When Pd2BaGe2 in I4/mmm is calculated with r²SCAN, the crystallographic density D_x is 7.38 g/cm^3, the ΔE vs. competing phases is 29 meV atom⁻¹, the cohesive energy E_c is 4.29 eV atom⁻¹ and the DOS at the Fermi level is 0.55 per eV per atom.
We ran r2SCAN+rVV10 on TlSbF6 in R-3 and found that its crystallographic density D_x is 5.95 g/cm^3, its ΔE vs. competing phases is -167 meV atom⁻¹ and its cohesive energy E_c is 3.81 eV atom⁻¹.
When La4O5F2 in R-3m is calculated with r²SCAN, the crystallographic density D_x is 6.31 g/cm^3, the ΔE vs. competing phases is 4 meV atom⁻¹ and the cohesive energy E_c is 6.82 eV atom⁻¹.
We ran r²SCAN on PdTe in Fm-3m and found that its crystallographic density D_x is 9.00 g/cm^3, its cohesive energy E_c is 3.47 eV atom⁻¹ and its DOS at the Fermi level is 0.561 per eV per atom. Measurements on PdTe (P63/mmc) find a cohesive energy of 626 kJ/mol, or 3.24 eV per atom (heats of formation). Measurements on PdTe (kotulskite, nickeline type, P63/mmc) find a density of 9.18 g/cm³.
We ran r2SCAN+rVV10 on SnF3 in R-3 and found that its crystallographic density D_x is 4.62 g/cm^3, its ΔE vs. competing phases is 37 meV atom⁻¹ and its cohesive energy E_c is 4.14 eV atom⁻¹.
When La5Ge3C in P63/mcm is calculated with PBEsol, the crystallographic density D_x is 6.53 g/cm^3 and the DOS at the Fermi level is 0.98 per eV per atom.
When AlLaH6 in R-3 is calculated with r²SCAN, the crystallographic density D_x is 3.71 g/cm^3.
When B1 ScP is calculated with r2SCAN+rVV10, the crystallographic density D_x is 3.38 g/cm^3, the ΔE vs. competing phases is -274 meV atom⁻¹, the cohesive energy E_c is 5.59 eV atom⁻¹ and the DOS at the Fermi level is 0.10 per eV per atom. When it is measured, the density is 3.364 g/cm³ (X-ray) and the cohesive energy is 1062 kJ/mol (heats of formation).
When Hg2SrNa in Fm-3m is calculated with r²SCAN, the crystallographic density D_x is 7.49 g/cm^3, the ΔE vs. competing phases is 27 meV atom⁻¹, the cohesive energy E_c is 1.35 eV atom⁻¹ and the DOS at the Fermi level is 0.81 per eV per atom.
We ran PBEsol on CaNiAl2 in Cmcm and found that its crystallographic density D_x is 3.50 g/cm^3 and its DOS at the Fermi level is 0.46 per eV per atom.
When CdCaBa in I4mm is calculated with PBEsol, the crystallographic density D_x is 4.35 g/cm^3 and the DOS at the Fermi level is 0.93 per eV per atom.
When Al3Ga2Au in Cmcm is calculated with PBEsol, the crystallographic density D_x is 6.49 g/cm^3 and the DOS at the Fermi level is 0.31 per eV per atom.
When IrTe3 in P-31m is calculated with rev-vdW-DF2, the crystallographic density D_x is 8.65 g/cm^3 and the ΔE vs. competing phases is 52 meV atom⁻¹. Experimentally, IrTe3 (phase not stated) has a density of 9.5 g/cm³ (298 K).
We ran r²SCAN on SrSi6N8 in Imm2 and found that its crystallographic density D_x is 3.47 g/cm^3, its ΔE vs. competing phases is -4 meV atom⁻¹ and its cohesive energy E_c is 5.84 eV atom⁻¹.
When Ta2Nb in Fmmm is calculated with r²SCAN, the crystallographic density D_x is 13.95 g/cm^3, the ΔE vs. competing phases is 7 meV atom⁻¹, the cohesive energy E_c is 7.45 eV atom⁻¹ and the DOS at the Fermi level is 1.29 per eV per atom.
When NaCaVO4 in Cmcm is calculated with r²SCAN, the crystallographic density D_x is 3.05 g/cm^3, the ΔE vs. competing phases is 13 meV atom⁻¹ and the cohesive energy E_c is 5.59 eV atom⁻¹.